Simulation summary

- cubic Ti4Mn2O (space group Fd-3m): r2SCAN energy given off on taking up solid Mg 0.25 eV per Mg atom, mass that the first step takes up as Mg 2.6 %
- α-Ta2C (space group P-3m1): r2SCAN energy of formation -0.70 eV/atom; vs experiment: formation enthalpy -202.92 kJ/mol, or -0.70105 eV/atom (298 K)
- R-3m Sb(0001) on P-3m1 CaI2(0001): r2SCAN+rVV10 shortest distance across 4.20 Å, interface dipole 0.292 eV
- AlGaAs2(001)–W interface: r2SCAN interface energy 2.13 J/m²
- P3121 GeO2(10-10)/Pca21 Bi2MoO6(120): r2SCAN+rVV10 with HSE06 band edges valence offset (film less substrate) -1.02 eV, conduction offset (film less substrate) 1.37 eV
- P21/c La2SiO5(010) on R-3m YOF(0001): r2SCAN+rVV10 work of separation 0.719 J/m², shortest distance across 2.22 Å, interface dipole -0.190 eV
- Fm-3m Au(100) on Pnma SrHfO3(010): r2SCAN+rVV10 shortest distance across 2.36 Å, interface dipole 1.23 eV
- F-43m ZnSe(110) on Fd-3m Gd2Ti2O7(110): r2SCAN+rVV10 with HSE06 band edges (remark: 4f levels left out) valence offset (film less substrate) 2.06 eV, conduction offset (film less substrate) -0.0934 eV
- Ru3Pt on top of amorphous HfSiO4: r2SCAN (remark: a learned potential made the glass; this method failed a lab check: effective work function on HfO₂) effective work function 4.82 eV
- P4/mbm Mo3B2(110) on Fm-3m SrCl2(111): r2SCAN+rVV10 shortest distance across 2.55 Å, interface dipole 1.21 eV
- P21/c La2SiO5(100) on Ia-3 In2O3(100): r2SCAN+rVV10 work of separation 1.87 J/m², shortest distance across 2.05 Å, interface dipole -2.14 eV
- P63/mmc Zr(0001)/Fm-3m Li3Sb(111): r2SCAN+rVV10 with HSE06 band edges (remark: this method failed a lab check: a barrier's change between two metals on one substrate) electron barrier 0.292 eV, hole barrier 0.737 eV
- cubic Sc3AlO (space group Pm-3m): r2SCAN density 3.54 g/cm³, energy above competing phases -39 meV/atom, cohesive energy 5.27 eV/atom, states at Fermi level 0.64 per eV per atom
- interface of Ga0.4375In0.5625As with In0.25Al0.75As0.5625Sb0.4375 on a (001) In0.625Al0.375As substrate: HSE06 + SOC electron barrier from the first layer into the second 1.04 eV, hole barrier from the first layer into the second -0.0494 eV, calculated first layer's gap 0.540 eV, calculated second layer's gap 1.53 eV
- F-43m BeS(110) on Fm-3m TbN(100), lattice match 2: r2SCAN+rVV10 work of separation 0.729 J/m², shortest distance across 1.61 Å, interface dipole 2.03 eV
- I41/a CaMoO4(112) on I41/a CaWO4(112), lattice match 3: r2SCAN+rVV10 work of separation 1.65 J/m², shortest distance across 2.43 Å, interface dipole -0.203 eV
- Fm-3m CdO(100) on Fd-3m Y2Ti2O7(100): r2SCAN+rVV10 work of separation 0.860 J/m², shortest distance across 1.92 Å, interface dipole -1.02 eV
- I4/m CsAgO(100)/R-3 Y6WO12(01-12): r2SCAN+rVV10 with HSE06 band edges valence offset (film less substrate) 0.605 eV, conduction offset (film less substrate) -1.08 eV
- F-43m ZnS(100) on P4/nmm SnO(001): r2SCAN+rVV10 work of separation 0.556 J/m², shortest distance across 2.87 Å, interface dipole 1.03 eV
- Fm-3m LaBi(100) on Fm-3m K2O(110): r2SCAN+rVV10 shortest distance across 2.17 Å, interface dipole 2.71 eV
- I-42d CuInS2(110)/Fm-3m LaN(100): r2SCAN+rVV10 with HSE06 band edges valence offset (film less substrate) 0.215 eV, conduction offset (film less substrate) 0.761 eV
- F-43m AlP(110) on C2/c Nb2O5(100): r2SCAN+rVV10 work of separation 0.935 J/m², shortest distance across 1.71 Å, interface dipole -0.107 eV
- Fm-3m SrF2(111) on F-43m InP(111)B, fit 2: r2SCAN+rVV10 work of separation 0.469 J/m², shortest distance across 2.38 Å, interface dipole -1.01 eV
- Fm-3m Li3Sb(100) on Fm-3m RbI(100): r2SCAN+rVV10 with HSE06 band edges valence offset (film less substrate) 3.71 eV, conduction offset (film less substrate) 0.135 eV